crystal & symmetry & system & theory & calculated bandgap energy [eV] \\
\hline
SbInSe2Te & - & sheet, +2% biaxial strain in its plane & HSE06@PBE & 0.75 \\
SiGeO$_{4}$ & Cmmm & - & rSCAN & 3.87 \\
Cd$_{2}$GeSiN$_{4}$ & Pc & - & HSE06@PBE & 2.29 \\
VTiTaC$_{3}$ (vanadium titanium tantalum carbide) & I4mm & +1.6% biaxial strain in the (001) plane, other dimensions held & PBEsol & 0.00 \\